Calculated properties

trigonal AlSi3C3N (space group P3m1, trigonal), temperature: 300 | DFT-r2SCAN | c-axis lattice thermal conductivity at room temperature from the Boltzmann transport equation with r2SCAN 225.91 W m⁻¹ K⁻¹
MgIn2SnN4 (space group Pmn21), temperature: 300, grain: 20 | r²SCAN+rVV10 | c-axis lattice thermal conductivity at room temperature from the Boltzmann transport equation with r2SCAN 48.48 W m⁻¹ K⁻¹
ZnIn2GeN4 (space group Pc), temperature: 300, grain: 20 | r²SCAN+rVV10 | c-axis lattice thermal conductivity at room temperature from the Boltzmann transport equation with r2SCAN 40.87 W m⁻¹ K⁻¹
AgGaTe2 (space group I-42d), temperature: 300 | r²SCAN+rVV10 | c-axis lattice thermal conductivity at room temperature from the Boltzmann transport equation with r2SCAN 1.51 W m⁻¹ K⁻¹; vs lab value: thermal conductivity 1 W/(m K) (chalcopyrite, 300 K)
tetragonal beryllium imide (space group P4/nmm, tetragonal), temperature: 300 | r²SCAN+rVV10 | c-axis lattice thermal conductivity at room temperature from the Boltzmann transport equation with r2SCAN 9.10 W m⁻¹ K⁻¹
rhombohedral GaGe8As (space group R3m, rhombohedral), temperature: 300 | DFT-r2SCAN | c-axis lattice thermal conductivity at room temperature from the Boltzmann transport equation with r2SCAN 37.80 W m⁻¹ K⁻¹
Sr2LaAlO5 (space group P21/c), temperature: 300 | DFT-r2SCAN | c-axis lattice thermal conductivity at room temperature from the Boltzmann transport equation with r2SCAN 2.31 W m⁻¹ K⁻¹
orthorhombic Rb2HgGe (space group Cmcm, orthorhombic), temperature: 300 | DFT-r2SCAN | c-axis lattice thermal conductivity at room temperature from the Boltzmann transport equation with r2SCAN 0.61 W m⁻¹ K⁻¹
tetragonal ZnBiSb (space group P4_12_12, tetragonal), temperature: 300 | DFT-r2SCAN | c-axis lattice thermal conductivity at room temperature from the Boltzmann transport equation with r2SCAN 3.11 W m⁻¹ K⁻¹
MgAs4 (space group P41212), temperature: 300 | r²SCAN+rVV10 | c-axis lattice thermal conductivity at room temperature from the Boltzmann transport equation with r2SCAN 2.84 W m⁻¹ K⁻¹
rhombohedral Ru3IrSb9Te3 (space group R3, rhombohedral), temperature: 300, grain: 50 | DFT-r2SCAN | c-axis lattice thermal conductivity at room temperature from the Boltzmann transport equation with r2SCAN 12.66 W m⁻¹ K⁻¹ | κL/κL,bulk for a grain size of 50 nm (r2SCAN, 300 K) 29 %
triclinic RbSbTe4 (space group P-1, triclinic), temperature: 300 | r²SCAN+rVV10 | c-axis lattice thermal conductivity at room temperature from the Boltzmann transport equation with r2SCAN 0.50 W m⁻¹ K⁻¹
hexagonal magnesium oxide (space group P6_3/mmc, hexagonal), temperature: 300 | DFT-r2SCAN | c-axis lattice thermal conductivity at room temperature from the Boltzmann transport equation with r2SCAN 20.05 W m⁻¹ K⁻¹ | lattice thermal conductivity enhancement on isotopic purification at room temperature (r2SCAN) 11.9 %; vs lab value: MgO (cubic, Fm-3m): thermal conductivity 36 W/(m K)
beta-boron oxide, temperature: 300 | DFT-r2SCAN | c-axis lattice thermal conductivity at room temperature from the Boltzmann transport equation with r2SCAN 113.41 W m⁻¹ K⁻¹; vs lab value: B2O3 (amorphous): thermal conductivity 0.58 W/(m K) (300 K)
trigonal WAs2Te2 (space group P3m1, trigonal), temperature: 300 | r²SCAN+rVV10 | c-axis lattice thermal conductivity at room temperature from the Boltzmann transport equation with r2SCAN 0.34 W m⁻¹ K⁻¹
rhombohedral Be2ScTaO6 (space group R-3, rhombohedral), temperature: 300 | DFT-r2SCAN | c-axis lattice thermal conductivity at room temperature from the Boltzmann transport equation with r2SCAN 11.03 W m⁻¹ K⁻¹ | ratio of lattice thermal conductivity to coefficient of linear thermal expansion at room temperature (r2SCAN) 3.44 MW/m
K2NaAgAl4S8 (space group P21/c), temperature: 300 | r²SCAN+rVV10 | c-axis lattice thermal conductivity at room temperature from the Boltzmann transport equation with r2SCAN 0.58 W m⁻¹ K⁻¹
BaGe2 (space group Pnma), temperature: 300 | r²SCAN+rVV10 | c-axis lattice thermal conductivity at room temperature from the Boltzmann transport equation with r2SCAN 1.16 W m⁻¹ K⁻¹
monoclinic InGaTe3Se2 (space group Cm, monoclinic), temperature: 300 | r²SCAN+rVV10 | c-axis lattice thermal conductivity at room temperature from the Boltzmann transport equation with r2SCAN 0.92 W m⁻¹ K⁻¹
xenotime-type scandium arsenate, temperature: 300 | DFT-r2SCAN | c-axis lattice thermal conductivity at room temperature from the Boltzmann transport equation with r2SCAN 11.91 W m⁻¹ K⁻¹
NaLaFe6Pd2Sb24 (space group R-3), temperature: 300 | DFT-r2SCAN | c-axis lattice thermal conductivity at room temperature from the Boltzmann transport equation with r2SCAN 3.58 W m⁻¹ K⁻¹
monoclinic Cu2HfSe3 (space group C2/m, monoclinic), temperature: 300 | r²SCAN+rVV10 | c-axis lattice thermal conductivity at room temperature from the Boltzmann transport equation with r2SCAN 1.24 W m⁻¹ K⁻¹
zincblende cadmium sulfide, temperature: 300 | DFT-r2SCAN | c-axis lattice thermal conductivity at room temperature from the Boltzmann transport equation with r2SCAN 15.16 W m⁻¹ K⁻¹; vs lab value: CdS (phase not stated): thermal conductivity 0.2 W/(cm K) (along c, 300 K, lattice part)
Zn2VN3 (space group Imm2), temperature: 300 | DFT-r2SCAN | c-axis lattice thermal conductivity at room temperature from the Boltzmann transport equation with r2SCAN 32.70 W m⁻¹ K⁻¹
cubic Tl2AlHf(AsO4)3 (space group P2_13, cubic), temperature: 300 | DFT-r2SCAN | c-axis lattice thermal conductivity at room temperature from the Boltzmann transport equation with r2SCAN 0.97 W m⁻¹ K⁻¹
orthorhombic Cs5GeAs3 (space group Pnma, orthorhombic), temperature: 300 | DFT-r2SCAN | c-axis lattice thermal conductivity at room temperature from the Boltzmann transport equation with r2SCAN 0.19 W m⁻¹ K⁻¹
AgAuGa2Te4 (space group I-4), temperature: 300 | r²SCAN+rVV10 | c-axis lattice thermal conductivity at room temperature from the Boltzmann transport equation with r2SCAN 0.50 W m⁻¹ K⁻¹
chalcopyrite silver indium telluride, temperature: 300 | DFT-r2SCAN | c-axis lattice thermal conductivity at room temperature from the Boltzmann transport equation with r2SCAN 1.97 W m⁻¹ K⁻¹; vs lab value: thermal conductivity 0.8 W/(m K) (chalcopyrite, polycrystal, total thermal conductivity)
CuAu-ordered copper aluminum disulfide, temperature: 300 | DFT-r2SCAN | c-axis lattice thermal conductivity at room temperature from the Boltzmann transport equation with r2SCAN 8.49 W m⁻¹ K⁻¹
tetragonal ordered Sn0.1Ge0.5Si0.4 (space group I-4, tetragonal), temperature: 300 | DFT-r2SCAN | c-axis lattice thermal conductivity at room temperature from the Boltzmann transport equation with r2SCAN 38.89 W m⁻¹ K⁻¹
zincblende cadmium selenide, temperature: 300 | r²SCAN+rVV10 | c-axis lattice thermal conductivity at room temperature from the Boltzmann transport equation with r2SCAN 7.03 W m⁻¹ K⁻¹; vs lab value: CdSe (hexagonal, point group 6mm, P63mc): thermal conductivity 6.9 W/(m K) (single crystal, along c, 293 K)
tetragonal ZnBeSe2 (space group I-42d, tetragonal), temperature: 300 | DFT-r2SCAN | c-axis lattice thermal conductivity at room temperature from the Boltzmann transport equation with r2SCAN 18.15 W m⁻¹ K⁻¹ | lattice thermal conductivity enhancement on isotopic purification at room temperature (r2SCAN) 7.1 %